First-principles data

- BiAuAg2Ca4 (R-3m): DFT-r2SCAN C33 47.48 GPa, C44 20.08 GPa, ν (Hill average) 0.300, v_L (polycrystal) 3.243 km s⁻¹, polycrystalline transverse sound velocity 1.735 km s⁻¹, θ_D from elastic constants 194.6 K
- Sn2CuCo (P-6m2): DFT-PBEsol C33 178.1 GPa, C44 72.79 GPa, ν (Hill average) 0.318, v_L (polycrystal) 4.550 km s⁻¹, polycrystalline transverse sound velocity 2.350 km s⁻¹, θ_D from elastic constants 303.0 K
- Ga3Cd3V (R-3m): DFT-PBEsol C33 151.1 GPa, C44 36.79 GPa, highest Gamma-point phonon wavenumber of the calculated cell 250.7 cm^-1, ν (Hill average) 0.269, v_L (polycrystal) 4.459 km s⁻¹, polycrystalline transverse sound velocity 2.508 km s⁻¹
- Zn2Cu4Ca (I4/mmm): DFT-PBEsol C33 186.7 GPa, C44 29.30 GPa, ν (Hill average) 0.336, v_L (polycrystal) 4.580 km s⁻¹, polycrystalline transverse sound velocity 2.276 km s⁻¹, θ_D from elastic constants 313.1 K